- NiMn in No. 166, using the RuNi cell parameters: revTPSS average DOS within approximately ±0.2 eV of the Fermi level 1.050 states/eV per atom, average v_F 2.789 10⁵ m/s, degree of spin polarisation around E_F -24.35 %, maximum local spin moment 3.109 μ_B
- Mo5Ge3 in No. 140: DFT (r2SCAN) average DOS within approximately ±0.4 eV of the Fermi level 0.607 states/eV per atom
- Y3Si6N11 in No. 100, at a pressure of 6 GPa: GFN1-xTB (tight binding) V/N 11.9 Å³ per atom
- AlScN2 in No. 141, at a pressure of 9 GPa: DFT (LDA) calculated VBM–CBM gap 0.79 eV
- Ge2SiN4 in Cc, +1.12% shear strain between [010] and [001]: DFT (r2SCAN) mean nearest-neighbour (NN) spacing 1.779 angstrom, minimum first-shell distance around N 1.741 angstrom, distance from nitrogen to the furthest atom in its first coordination sphere 1.875 angstrom
- InB5N3As3 in No. 8: GFN1-xTB (tight binding) B_0 126 GPa
- TiHfO2 in No. 166, at a pressure of 15 GPa: DFT-PBEsol dilatation ΔV/V -5.599 %
- PtCo6Fe in No. 123, ε_biax = +1.5% in the (110) plane, all other strains zero: DFT-PBEsol mean nearest-neighbour (NN) spacing 2.509 angstrom, minimum first-shell distance around Pt 2.518 angstrom, distance from platinum to the furthest atom in its first coordination sphere 2.582 angstrom
- Ti2SrBaO6 in No. 38, under biaxial strain of +1% in the (001) plane: DFT-PBEsol direction-averaged optical dielectric constant 6.198, direction-averaged n(0) 2.490 [lab value: Ba0.5Sr0.5TiO3 (alloy, Pm-3m): electronic permittivity 5.37 (298 K, square of refractive index, film deposited at 0% OMR, refractive index squared); Ba0.5Sr0.5TiO3 (alloy, perovskite, Pm-3m): refractive index 2.19 (film, at 850 nm, average over 800-900 nm, Swanepoel envelope)]
- W2S3Te in No. 156: HSE06@PBE calculated smallest direct gap 1.622 eV
- BeHgS2 in P4/mmm: DFT-PBE (remark: without LO-TO splitting) highest phonon wavenumber at q = 0 (without LO–TO splitting) 335 1/cm
- FeInO3 in No. 221: PBE+U average DOS within approximately ±0.2 eV of the Fermi level 0.245 states/eV per atom, degree of spin polarisation around E_F 31.74 %, maximum local spin moment 4.017 μ_B
- HfSeTe, 2D sheet: HSEsol electron affinity (EA) 4.70 eV
- MoW2TaN4 in No. 164, under biaxial strain of -0.8% in the (0001) plane: DFT-PBEsol average DOS within approximately ±0.2 eV of the Fermi level 0.412 states/eV per atom, energy relative to the unstrained structure 3.182 meV atom⁻¹, average in-plane normal stress (+ tensile, − compressive) -6.122 GPa
- InKF4 in No. 119: PET-MAD-S 1.6+D3(BJ) (machine-learned potential) minimum optical phonon frequency ω_min at the Γ point (imaginary modes negative) -145.7 1/cm
- GaInN2 in No. 156, under +3.6% shear between [0001] and [1-100]: GFN1-xTB (tight binding) energy relative to the unstrained structure 1.897 meV atom⁻¹, stress in shear 1.124 GPa
- PdPtSi in No. 189: SevenNet-l3i5 (machine-learned potential) (remark: without LO-TO splitting) highest phonon wavenumber at q = 0 (without LO–TO splitting) 352 1/cm
- AlSb in No. 216: GLLB-SC calculated smallest direct gap 2.449 eV [lab value: smallest direct gap 2.2 eV (Gamma-point gap)]
- wurtzite SiGe: DFT-PBEsol c33 190.4 GPa, c44 45.00 GPa, Voigt-Reuss-Hill Poisson ratio ν_VRH 0.216, empirical Vickers hardness estimate 8.578 GPa, v_L (polycrystal) 6.307 km s⁻¹, aggregate shear-wave velocity V_S 3.794 km s⁻¹
- AlIn3Sb4 in No. 8: DFT-PBEsol V/N 33.2 Å³ per atom
- LuYSe2F2 in No. 166, under biaxial strain of +1.6% in the (0001) plane: MACE-MPA-0 (machine-learned potential) energy relative to the unstrained structure 5.264 meV atom⁻¹, average in-plane normal stress (+ tensile, − compressive) 2.425 GPa
- K2CoNiF6 in P4/mmm, +1% biaxial strain in the (001) plane: MACE-MPA-0 (machine-learned potential) energy relative to the unstrained structure 1.000 meV atom⁻¹, average in-plane normal stress (+ tensile, − compressive) 1.128 GPa
- GaAlSb2 in P3m1: DFT-PBEsol minimum optical phonon frequency ω_min at the Γ point (imaginary modes negative) 40.04 1/cm
- Sc4CdAs4S in R3m: PET-OMat-S+D3(BJ) (machine-learned potential) (remark: without LO-TO splitting) highest phonon wavenumber at q = 0 (without LO–TO splitting) 369 1/cm
- AlInCu2O4 in No. 44, under biaxial strain of +0.5% in the (100) plane: SevenNet-0+D3(BJ) (machine-learned potential) V/N 12.0 Å³ per atom
- PdPt2NiSi4 in Pm, at 8 GPa: DFT (r2SCAN) calculated VBM–CBM gap 0.00 eV
- GeSi5N8 in No. 82: HSE06@PBE calculated VBM–CBM gap 5.06 eV
- rhombohedral CsGeI3: DFT-PBEsol harmonic mean of the directional hole effective masses 0.146 m0
- SnWS4 in No. 187: DFT (LDA) V/N 18.8 Å³ per atom
- Zn4PbSe5 in No. 139, at a pressure of 4.5 GPa: DFT-PBEsol (remark: doubtful) average DOS within approximately ±0.2 eV of the Fermi level 0.170 states/eV per atom
- InMo3Se3 in No. 176, uniaxial [11-20] strain of +1.5%: DFT-PBE energy relative to the unstrained structure 0.264 meV atom⁻¹, stress along the uniaxial loading direction (positive for tension) 0.308 GPa
- MgCo2Sn2S2 in C2/m, -1.5% biaxial strain in the (001) plane: DFT-PBE average DOS within approximately ±0.2 eV of the Fermi level 0.483 states/eV per atom, degree of spin polarisation around E_F 5.31 %, maximum local spin moment 0.400 μ_B, energy relative to the unstrained structure 3.107 meV atom⁻¹, average in-plane normal stress (+ tensile, − compressive) -1.784 GPa